crystal; symmetry; method; result; measured
LaAuGa4; P21/m; r2SCAN meta-GGA; "interband ε2 (0.5 eV) 117; interband ε2 (0.75 eV) 79; interband ε2 (1 eV) 50; interband ε2 (1.25 eV) 37; interband ε2 (1.5 eV) 30; interband ε2 (2 eV) 25"; -
BaNbS3; Pm-3m, #221; r2SCAN meta-GGA; energy of formation -1.7 eV per atom; -
Ba2ZnSc(BO3)3; P-1; r2SCAN meta-GGA; "hole mass (at 13° from [01−1]) 6.9 m_e; hole mass (at 27° from the normal to the bc plane) 18 m_e; hole mass (at 8° from [1−1−1]) 29 m_e"; -
Ca3Zn2Sn4; C2/m, #12; r2SCAN meta-GGA; "mean Bader basin volume (Ca) 15.4 Å³; mean Bader basin volume (Zn) 19.2 Å³; mean Bader basin volume (Sn) 36.6 Å³"; -
La2Pt5Si; Imm2, #44; r2SCAN meta-GGA; "interband ε2 (3 eV) 12; interband ε2 (5 eV) 8.4"; -
Cs2UCd2As4; C2/m, #12; r²SCAN+rVV10; volume 30 Å³ per atom; -
GaZr4S8; F-43m; r2SCAN meta-GGA; "mean Bader basin volume (Ga) 14.3 Å³; mean Bader basin volume (Zr) 13.0 Å³; mean Bader basin volume (S) 27.6 Å³"; -
36H-SiC; -; HSE06 hybrid DFT; calculated band gap 2.7 eV; SiC (phase not stated): band gap = 2.3 eV (298 K, one of two polymorphs)